Calculated properties

Compound	Symmetry	Functional	Directional harmonic mean hole mass ⟨1/m<sub>h</sub>*⟩⁻¹ [m₀]	Modulus of rigidity (Hill average) [GPa]	Young's modulus (Voigt–Reuss–Hill average) [GPa]	Single-crystal elastic constant C11 [GPa]	Single-crystal elastic constant C12 [GPa]	Single-crystal elastic constant C13 [GPa]
TlPbGaF<sub>6</sub>	P3, trigonal	PBEsol	1.599	10.31	24.56	42.60	20.28	3.94